Calculated properties

* cubic Nb3In (#223), (211) slab: r²SCAN (remark: on (211), next to Nb) r2SCAN E_act for CH4_ads dissociation 0.46 eV, dissociative adsorption barrier of gas-phase CH4 (r2SCAN) 0.155 eV, E_ads(dissociated CH4, adjacent fragments, r2SCAN) -0.98 eV, r2SCAN TS energy for CH4 dissociation relative to the gas-phase molecule and clean surface 0.15 eV
* tetragonal CaTl2Bi (#123): r²SCAN+rVV10 volume 29.3 Å3/atom
* ZrFeP (Pnma): vdW-DF-cx volume 13.7 Å3/atom
* hexagonal Li32TiTa31O64 (#187): r²SCAN formation energy per atom -2.59 eV/atom
* Zr7Ir2Te2 (Imm2): r²SCAN mass per unit volume 8.69 g/cm³, decomposition energy ΔE_d (compound minus competing phases) 35 meV/atom, cohesive energy 6.12 eV/atom, D(E_F) 0.88 per eV per atom
* fluorite-type nickel disilicide: revTPSS formation energy per atom -0.43 eV/atom; vs expt.: formation enthalpy = -86.5 kJ/mol, or -0.299 eV/atom (298 K)
* tetragonal TmCo2Ge2 (#139): r²SCAN (remark: 4f moments left out) net magnetization 0.00 Bohr magnetons per atom
* Na2MnSiO4 (Pc): r²SCAN+U mass per unit volume 3.06 g/cm³, decomposition energy ΔE_d (compound minus competing phases) -14 meV/atom
* cubic AgPd3S4 (#223): r²SCAN (remark: the magnetic order is undecided) largest atom-resolved magnetic moment 0.05 Bohr magnetons, magnetisation μ_0M 0.03 T, absolute value of the spin polarization at E_F 21 %, energy of the lowest non-ferromagnetic order relative to the ferromagnetic state 2 meV per magnetic atom
* monoclinic indium tantalate: G0W0@r²SCAN, before the exciton calculated E_g (G0W0, no excitonic correction) 5.72 eV
* tetragonal YZrSb (#139): r²SCAN (remark: the magnetic order is undecided) net magnetization 0.13 Bohr magnetons per atom
* orthorhombic La4AsTe3 (#65): r²SCAN+rVV10 elongation of the equilibrium crystal habit 1.01, flatness of the Wulff construction 1.01, area fraction of the dominant facet family in the Wulff shape 67 %, average surface energy γ_avg of the Wulff particle 0.658 J m-2, energy of formation for a particle 5 nanometres in size -1.674 eV/atom, equilibrium morphology sphericity 0.81
* orthorhombic Tb3NbO7 (#63): r²SCAN (remark: 4f levels left out) calculated VBM–CBM gap 3.25 eV
* tetragonal Sc2ZrN3 (#139): r²SCAN shear elastic modulus 177 GPa, modulus of elasticity 423 GPa
* trigonal LiY3Zn2 (#164), (01-13) slab: r²SCAN specific surface energy 1.19 J m-2
* TiTaSe (P4/nmm): r²SCAN+D4 mass per unit volume 9.11 g/cm³, decomposition energy ΔE_d (compound minus competing phases) 13 meV/atom, D(E_F) 0.55 per eV per atom